CoCrO(PO4) in C2/m
functional: r2SCAN+U
formation enthalpy: -2.2 eV per atom

BaCa$_{2}$F$_{6}$ in I4/mmm, no. 139
functional: r²SCAN
formation enthalpy: -4.2 eV per atom

NiBe$_{4}$B in R3m, no. 160
functional: r²SCAN
formation enthalpy: -0.2 eV per atom

CsTlWO4 in Cm
functional: HSEsol
formation enthalpy: -1.9 eV per atom

Ca$_{2}$LaP$_{2}$ in I4mm, no. 107
functional: r²SCAN
formation enthalpy: -1.3 eV per atom

SrPtSn in P$\bar{6}$2m, no. 189, no spin
functional: r²SCAN
formation enthalpy: -0.9 eV per atom

RhVO$_{4}$ in Pnc2, no. 30
functional: r²SCAN
formation enthalpy: -1.8 eV per atom

K$_{2}$PbF$_{6}$ in P2$_{1}$/c, no. 14
functional: r2SCAN+rVV10
formation enthalpy: -2.6 eV per atom

BaCo$_{2}$O$_{4}$ in P2$_{1}$/m, no. 11
functional: HSE06
formation enthalpy: -1.8 eV per atom

NaScBe$_{4}$P$_{4}$ in P$\bar{3}$m1, no. 164
functional: r²SCAN
formation enthalpy: -0.7 eV per atom

Li$_{3}$GdSb$_{2}$ in P$\bar{3}$m1, no. 164
functional: r²SCAN
formation enthalpy: -1.0 eV per atom

Li4CdO3 in Cm
functional: r²SCAN
formation enthalpy: -1.7 eV per atom